Simulation summary

Q: What does r2SCAN+rVV10 give for the (110) surface of Rb5AsS4Br2 (Amm2)?
A: The surface energy σ is 0.3 J/m2.